Calculated properties

G₀W₀@r2SCAN predicts that Na3LaO3 in Pm-3m (start: r²SCAN) has a minimum direct G0W0 band gap (r2SCAN starting point) of 2.74 eV and a smallest vertical gap minus band gap by single-shot GW on r2SCAN orbitals of 0.00 eV. G₀W₀@r2SCAN gives LuCu2ScS4 in Pmc21, no. 26 (start: r²SCAN) a minimum direct G0W0 band gap (r2SCAN starting point) of 1.80 eV and a smallest vertical gap minus band gap by single-shot GW on r2SCAN orbitals of 0.04 eV.